{"compound": "Sc3Mo4", "space_group": "I4/mmm", "method": "optB88-vdW", "electronic DOS in a window of about ±0.2 eV centered on the Fermi energy [states/eV per atom]": 0.967}
{"compound": "Co2NiCu2", "space_group": "R-3m", "method": "vdW-DF2", "electronic DOS in a window of about ±0.2 eV centered on the Fermi energy [states/eV per atom]": 0.864, "spin polarization around the Fermi energy [%]": -65.21, "maximum spin magnetic moment on a single atom [μ_B]": 1.623}
{"compound": "Hf2Ge(1 0 1) surface", "space_group": "I4/mcm, tetragonal", "system": "8.2 Å film", "method": "hybrid DFT (HSE06)", "electronic DOS in a window of about ±0.2 eV centered on the Fermi energy [states/eV per atom]": 0.388}
{"compound": "CoCuAl(1 0 0) surface", "space_group": "P21/m, monoclinic", "system": "15.4 Å film", "method": "hybrid DFT (HSE06)", "electronic DOS in a window of about ±0.2 eV centered on the Fermi energy [states/eV per atom]": 0.274, "spin polarization around the Fermi energy [%]": -11.55, "maximum spin magnetic moment on a single atom [μ_B]": 1.956}
{"compound": "Ag3Cu2", "space_group": "P4/nmm", "system": "(101) surface, 11.2 Å film", "method": "AM05", "electronic DOS in a window of about ±0.2 eV centered on the Fermi energy [states/eV per atom]": 0.281}
{"compound": "Y2Pt2Sn(1 0 0) surface", "space_group": "P4/mbm, tetragonal", "system": "11.4 Å film", "method": "hybrid DFT (HSE06)", "remark": "doubtful", "electronic DOS in a window of about ±0.2 eV centered on the Fermi energy [states/eV per atom]": 0.375}
{"compound": "Y2Cu2O5", "space_group": "C2/m, monoclinic", "method": "DFT (PBEsol)", "electronic DOS in a window of about ±0.2 eV centered on the Fermi energy [states/eV per atom]": 0.300, "modulus of rigidity (Hill average) [GPa]": 59.43, "E_Hill [GPa]": 156.8, "VRH Poisson's ratio": 0.319, "longitudinal acoustic velocity (polycrystalline average) [km s⁻¹]": 6.131, "transverse sound velocity v_t of the polycrystalline aggregate [km s⁻¹]": 3.160}
{"compound": "Sc5PdGa4", "space_group": "P4/mmm", "method": "WC", "electronic DOS in a window of about ±0.2 eV centered on the Fermi energy [states/eV per atom]": 0.445}
{"compound": "TaMo3(0 0 1) surface", "space_group": "P4/nmm, tetragonal", "system": "12.7 Å film", "method": "r²SCAN+SOC", "electronic DOS in a window of about ±0.2 eV centered on the Fermi energy [states/eV per atom]": 1.188}
{"compound": "HfCoSi3", "space_group": "Cmmm, orthorhombic", "method": "DFT (PBEsol)", "electronic DOS in a window of about ±0.2 eV centered on the Fermi energy [states/eV per atom]": 0.276}
{"compound": "NbFeNi2(1 0 0) surface", "space_group": "I4/mmm, tetragonal", "system": "9.0 Å film", "method": "optB86b-vdW", "electronic DOS in a window of about ±0.2 eV centered on the Fermi energy [states/eV per atom]": 0.984, "spin polarization around the Fermi energy [%]": -29.52, "maximum spin magnetic moment on a single atom [μ_B]": 2.672}
{"compound": "BaMgAg2In", "space_group": "I-4m2", "system": "(100) surface, 6.8 Å film", "method": "r²SCAN+SOC", "remark": "doubtful", "electronic DOS in a window of about ±0.2 eV centered on the Fermi energy [states/eV per atom]": 0.434}